Crystal	Space group	Case	Functional	Electronic density of states near the Fermi level (within about 0.4 eV) [states/eV per atom]
PtTe	#166	Sn$_{Pt}$ defect, substituted fraction x = 1/14	MS-PBEl	0.450
BaCo2Ge2	I4/mmm	Zn substituting for Co, 10% Zn	r²SCAN	0.605